Computed values

SnZn$_2$O$_4$ (Cmmm) / RPA@r2SCAN / energy of formation: -1.77 eV/atom
Pd5Sn7 (I4mm) / HSE / energy of formation: -0.52 eV/atom
ordered SrAl$_{0.5}$In$_{1.5}$ (Cm) / OFR2 (remark: doubtful: it includes the strain energy of another functional's geometry) / energy of formation: -0.49 eV/atom
NbPd2 (Immm) / optB88-vdW / energy of formation: -0.43 eV/atom
BiCu$_2$In (Pmmn) / r²SCAN / energy of formation: 0.06 eV/atom
GaCuPt$_2$ (P4/mmm) / HSE / energy of formation: -0.63 eV/atom
CdNbCl$_4$ (C2/m) / r2SCAN+D3(BJ) / energy of formation: -1.20 eV/atom
CrB2 (P63/mmc) / rSCAN (remark: doubtful: it includes the strain energy of another functional's geometry) / energy of formation: -0.33 eV/atom; vs measured: CrB2 (hexagonal, P6/mmm): formation enthalpy -30 kcal/mol, or -0.434 eV/atom